{"formula": "elementary step AlI3* → AlI2* + I* on IrAl(110) (Al/Ir termination, F precoverage 9.8 nm⁻²)", "case": "supercell area of 1.02 nm²", "xc": "rev-vdW-DF2", "remark": "this method missed its lab check on clean surfaces' barriers; the layer has a lower arrangement that the search missed; the barrier may be too high, as the path starts above the reactants' lowest state; the saddle has no imaginary mode on a rigid slab; the surface itself rearranges; the layer rearranges into a higher form than its reference, and a lower one may exist; the search may have missed a lower arrangement of the layer; may include a further rebuilding of the surface", "ETS − E(gas-phase reactant) [eV]": -3.02}
{"formula": "AlIn3As4", "sg": "P-43m", "case": "Bi_In center, alloy with an ordered atomic arrangement", "xc": "DD-RSH-CAM", "dNN(Bi–As) at q = +2 [Å]": 2.70, "off-center displacement of Bi (charge state +2) [Å]": 0.00}